clean Ru(0001) vs. SiOCH modelled as methylated a-SiO2 with 2.8 Si-CH3/nm² and 1.4 OH/nm², initial uptake of RuO4 after the inhibitor trimethoxy(propyl)silane (100 Pa; a full layer wherever it stays), at 10 Pa precursor / transition-state theory on r2SCAN+rVV10 (no better than guessing on published processes) (remark: this method missed its lab check on sticking probabilities; first steps on ideal surfaces, not a film's selectivity; one patch of a glass that a learned potential made; the slab may have a lower form; this approach missed its lab check on selectivity; uptake on Ru(0001) may be too high; uptake on SiOCH may be too low) / log10 of the uptake rate on Ru(0001) over that on SiOCH (150 °C) 13.2 / log10 of the uptake rate on Ru(0001) over that on SiOCH (250 °C) 11.5 / log10 of the uptake rate on Ru(0001) over that on SiOCH (350 °C) 10.2
tetragonal (P42/nmc) HfO2 with N on 1.56% of the anion sites and F on 1.56% of the anion sites, supercell of Hf32O62NF, σij = 0 for all components / DFT-LDA (remark: the same calculation in r2SCAN+rVV10 missed its lab check; linear only in small fields; functionals disagree widely) / mean static permittivity (at fixed strain) 59.4 / lowest principal static permittivity (at fixed strain) 18.6 / middle principal static permittivity (at fixed strain) 75.8 / highest principal static permittivity (at fixed strain) 83.7